{"compound": "Sn₇TiO₁₆", "space_group": "Immm, No. 71", "system": "Sb incorporated on the Sn sublattice (Sb(Sn)), lattice site 4j, frac. coords. 0.5 0 0.38, grown under conditions where the defect forms most readily", "method": "r²SCAN with HSE06 band edges", "remark": "further charges may be stable", "ΔEf(q = 0) with the Fermi energy at the VBM [eV]": 0.17}
{"compound": "FeOCl-type TiNI", "system": "S incorporated on the N sublattice (S(N)), chemical potentials set by the host's decomposition products", "method": "r²SCAN+rVV10 with HSE06 band edges", "remark": "further charges may be stable", "ΔEf(q = +1) with the Fermi energy at the VBM [eV]": 0.60}
{"compound": "AlSr₂BaO₄F", "space_group": "I4/mcm, No. 140", "system": "La incorporated on the Ba sublattice (La(Ba)), in the growth environment that most promotes this defect", "method": "r²SCAN with HSE06 band edges", "remark": "further charges may be stable", "ΔEf(q = +1) with the Fermi energy at the VBM [eV]": -3.31}
{"compound": "Rh2O3", "space_group": "Pbcn", "system": "Mn on Rh's site, in the growth that favours it most", "method": "r²SCAN with HSE06 band edges", "remark": "further charges may be stable", "ΔEf(q = +1) with the Fermi energy at the VBM [eV]": -0.73, "ΔEf(q = 0) with the Fermi energy at the VBM [eV]": 0.48}
{"compound": "PrNaO₂", "space_group": "I4₁/amd, No. 141", "system": "N incorporated on the O sublattice (N(O)), in the growth environment that most promotes this defect", "method": "r²SCAN with HSE06 band edges", "ΔEf(q = +2) with the Fermi energy at the VBM [eV]": -0.32}
{"compound": "fergusonite NbYO₄", "system": "vacant Nb site (Va(Nb)), in the growth environment that most promotes this defect", "method": "r²SCAN with HSE06 band edges", "ΔEf(q = +3) with the Fermi energy at the VBM [eV]": 2.18, "ΔEf(q = +2) with the Fermi energy at the VBM [eV]": 2.82, "ΔEf(q = +1) with the Fermi energy at the VBM [eV]": 4.28, "ΔEf(q = 0) with the Fermi energy at the VBM [eV]": 5.53, "ΔEf(q = -1) with the Fermi energy at the VBM [eV]": 7.76, "ΔEf(q = -2) with the Fermi energy at the VBM [eV]": 10.11}
{"compound": "B-type Sc2O3", "space_group": "C2/m", "system": "Al on Sc's site, site 4i at 0.47 0 0.18, in the growth that favours it most", "method": "r²SCAN with HSE06 band edges", "ΔEf(q = +1) with the Fermi energy at the VBM [eV]": 0.19, "ΔEf(q = 0) with the Fermi energy at the VBM [eV]": 0.88}
{"compound": "Ba2Sc2(B2O5)(BO3)2", "space_group": "C2/c", "system": "La on Ba's site, in the growth that favours it most", "method": "r²SCAN with HSE06 band edges", "remark": "further charges may be stable", "ΔEf(q = +1) with the Fermi energy at the VBM [eV]": -2.92}
{"compound": "Ra2In2O5", "space_group": "Ima2", "system": "interstitial Ra, in the growth that favours it most", "method": "r²SCAN with HSE06 band edges", "remark": "further charges may be stable", "ΔEf(q = +2) with the Fermi energy at the VBM [eV]": -0.54}
{"compound": "AlHg₂CuTe₄", "space_group": "Pmn2₁, No. 31", "system": "Gd incorporated on the Hg sublattice (Gd(Hg)), in the growth environment that most promotes this defect", "method": "r²SCAN+rVV10 with HSE06 band edges", "ΔEf(q = +1) with the Fermi energy at the VBM [eV]": 0.99, "ΔEf(q = -1) with the Fermi energy at the VBM [eV]": 2.50}
{"compound": "delafossite AlAgO₂", "space_group": "R3̄m, No. 166", "system": "Ti incorporated on the Al sublattice (Ti(Al)), chemical potentials set by the host's decomposition products", "method": "r²SCAN with HSE06 band edges", "remark": "further charges may be stable", "ΔEf(q = +1) with the Fermi energy at the VBM [eV]": -0.51, "ΔEf(q = 0) with the Fermi energy at the VBM [eV]": 1.67}
{"compound": "AsPO₄", "space_group": "P2₁/m, No. 11", "system": "vacant O site (Va(O)), Wyckoff 4f, x = 0.2, y = 0.56, z = 0.23, most favourable chemical potentials for this defect", "method": "r²SCAN+rVV10 with HSE06 band edges", "remark": "further charges may be stable; By its imaginary polar vibration the perfect crystal would distort at 0 K, and these numbers are for the undistorted form", "ΔEf(q = +1) with the Fermi energy at the VBM [eV]": -0.77, "ΔEf(q = 0) with the Fermi energy at the VBM [eV]": 1.48}
{"compound": "AgSnO₅As", "space_group": "C2/c, No. 15", "system": "Al incorporated on the Sn sublattice (Al(Sn)), chemical potentials set by the host's decomposition products", "method": "r²SCAN with HSE06 band edges", "remark": "further charges may be stable", "ΔEf(q = 0) with the Fermi energy at the VBM [eV]": 1.14}
{"compound": "ilmenite TiMgO₃", "system": "interstitial O (Oᵢ), in the growth environment that most promotes this defect", "method": "r²SCAN with HSE06 band edges", "remark": "further charges may be stable", "ΔEf(q = +4) with the Fermi energy at the VBM [eV]": -0.32, "ΔEf(q = +3) with the Fermi energy at the VBM [eV]": -0.15, "ΔEf(q = +2) with the Fermi energy at the VBM [eV]": 0.77}
{"compound": "Ag₂VO₆As", "space_group": "P1̄, No. 2", "system": "vanadium-on-As antisite, in the growth environment that most promotes this defect", "method": "r²SCAN with HSE06 band edges", "remark": "further charges may be stable", "ΔEf(q = 0) with the Fermi energy at the VBM [eV]": 0.23}
{"compound": "ordered Hf₀.₅Zr₀.₅O₂", "space_group": "P4̄m2, No. 115", "system": "vacant Zr site (Va(Zr)), in the growth environment that most promotes this defect", "method": "r²SCAN with HSE06 band edges", "ΔEf(q = +4) with the Fermi energy at the VBM [eV]": -0.12, "ΔEf(q = +3) with the Fermi energy at the VBM [eV]": 1.10, "ΔEf(q = 0) with the Fermi energy at the VBM [eV]": 5.91}